* boron nitride [F$\bar{4}$3m], nickel substituting for boron, neutral defect with 3 unpaired electrons, concentration 1 × 10²⁰ cm⁻³: r2SCAN + T-matrix and Boltzmann transport (remark: this method missed its lab check; leaves out scattering by the defect's spin or reorientation) lattice thermal conductivity at 200 K 554 W/(m K), lattice thermal conductivity at 400 K 315 W/(m K), lattice thermal conductivity at 600 K 264 W/(m K)
* cubic diamond (carbon), substitutional tellurium, 1E20 defects/cc, defect charge +2, free-carrier scattering off: r2SCAN + T-matrix and Boltzmann transport (remark: this method missed its lab check on dopants that give free carriers) lattice thermal conductivity at 200 K 606 W/(m K), lattice thermal conductivity at 400 K 435 W/(m K), lattice thermal conductivity at 600 K 399 W/(m K)
* zinc-blende GaAs [F-43m], interstitial W, neutral, 1e20 defects/cm³: HSE06 (partly with r2SCAN force constants) + T-matrix and Boltzmann transport (remark: the same calculation in r2SCAN missed its lab check; from a small supercell, whose images affect the defect strongly) lattice thermal conductivity at 200 K 25.1 W/(m K), lattice thermal conductivity at 400 K 15.5 W/(m K), lattice thermal conductivity at 600 K 11.5 W/(m K)
* 4H-carborundum [P6$_3$mc], copper substituting for silicon, 4H polytype, 1×10²⁰ cm⁻³ neutral defects on hexagonal Si sites, 3 unpaired electrons each, orientational average: r2SCAN + T-matrix and Boltzmann transport (remark: this method missed its lab check; leaves out scattering by the defect's spin or reorientation) lattice thermal conductivity at 200 K 343 W/(m K), lattice thermal conductivity at 400 K 142 W/(m K), lattice thermal conductivity at 600 K 96.1 W/(m K)
* zincblende boron monoarsenide, silicon substituting for arsenic, 1E20 defects/cc, defect charge -1, free-carrier scattering off: HSE06 (partly with r2SCAN force constants) + T-matrix and Boltzmann transport (remark: the same calculation in r2SCAN missed its lab check on dopants that give free carriers) lattice thermal conductivity at 200 K 371 W/(m K), lattice thermal conductivity at 400 K 227 W/(m K), lattice thermal conductivity at 600 K 175 W/(m K)
* magnesia, tin substituting for magnesium, charge state 0, 1×10²⁰ defects per cm³: HSE06 (partly with r2SCAN force constants) + T-matrix and Boltzmann transport (remark: the same calculation in r2SCAN missed its lab check) lattice thermal conductivity at 200 K 49.9 W/(m K), lattice thermal conductivity at 400 K 28.6 W/(m K), lattice thermal conductivity at 600 K 19.5 W/(m K)
* baddeleyite-type hafnium dioxide, arsenic substituting for hafnium, defects of charge -1 at 1×10²⁰ cm⁻³, no scattering by free electrons or holes, mean over crystal directions: r2SCAN + T-matrix and Boltzmann transport (remark: this method missed its lab check on dopants that give free carriers; the defect's scattering is probably a little low; the host's anharmonic force constants fit less well than usual) lattice thermal conductivity at 200 K 18.0 W/(m K), lattice thermal conductivity at 400 K 8.78 W/(m K), lattice thermal conductivity at 600 K 6.01 W/(m K)
* α-gallia, carbon substituting for gallium, q = +1, C relaxed off-site, no electron–phonon scattering, defect density 1e20 cm⁻³, isotropic average: HSE06 (partly with r2SCAN force constants) + T-matrix and Boltzmann transport (remark: the same calculation in r2SCAN missed its lab check on dopants that give free carriers; the defect's scattering is probably a little low) lattice thermal conductivity at 200 K 17.8 W/(m K), lattice thermal conductivity at 400 K 9.07 W/(m K), lattice thermal conductivity at 600 K 6.28 W/(m K)